Computed values

At the HISS level, a Si monovacancy near the interface between Si4O5N2 and Si(001) (site bonded to 1 O + 3 Si, 1.0 Å into Si from interface 1) (remark: one site in one model; shallow levels aren't counted) shows a stable charge with the Fermi level at the VBM of Si of 1 e and a stable charge with the Fermi level at the CBM of Si of 0.00 e. According to DFT-r2SCAN, substitutional B on the Si site near the Si(001) surface covered with HfO2 (a-HfO2, 0.0 Å from interface 1 = upper Si(001) surface in contact with HfO2) (remark: one site in one model; shallow levels aren't counted; includes a wider rearrangement of the stack) has a stable charge with the Fermi level at the VBM of Si of 1 e and a stable charge with the Fermi level at the CBM of Si of -1 e. According to HISS, N on Si's site near the interface of SiO2 on Si(001) (model 2) (in the silicon, 8.3 Å away from interface 1) (remark: one site in one model; shallow levels aren't counted) has a stable charge with the Fermi level at the VBM of Si of 1 e and a stable charge with the Fermi level at the CBM of Si of -1 e. According to HISS, an interstitial H atom near the interface of a Si3N4 layer on Si(001) (0.4 Å from interface 1 in a-Si3N4, bonded to 1 N for q = +1 and to 1 Si for q = -1) (remark: one site in one model; shallow levels aren't counted; its depth differs with its charge) has a stable charge with the Fermi level at the VBM of Si of 1 e and a stable charge with the Fermi level at the CBM of Si of -1 e. According to HISS, an interstitial H atom near the interface of a HfSiO4 layer on Si(001) (0.2 Å into the amorphous HfSiO4 from interface 2, the lower (001) face of Si against HfSiO4, bonded to 2 Si at charge +1, bonded to 1 Si at charge -1) (remark: one site in one model; shallow levels aren't counted) has a stable charge with the Fermi level at the VBM of Si of 1 e and a stable charge with the Fermi level at the CBM of Si of -1 e.